Crystal, Symmetry, Case, Method, Remark, Result
ZrGeO₄, "I4₁/amd, No. 141", n-type carriers, HSE06 + spin-orbit coupling, -, "S (900 K, doping 1e+18 cm⁻³) -668 μV/K; S (900 K, doping 1e+19 cm⁻³) -471 μV/K; S (900 K, doping 1e+20 cm⁻³) -287 μV/K; S (900 K, doping 1e+21 cm⁻³) -166 μV/K"
ZnBeTe₂, "Cm, No. 8", -, r2SCAN+rVV10 and r2SCAN, signs depend on the cell's orientation, piezoelectric coefficient e11 -0.10 C/m²; piezoelectric coefficient e12 0.04 C/m²; piezoelectric coefficient e13 0.07 C/m²; piezoelectric coefficient e15 -0.04 C/m²; piezoelectric coefficient e24 0.12 C/m²; piezoelectric coefficient e26 0.06 C/m²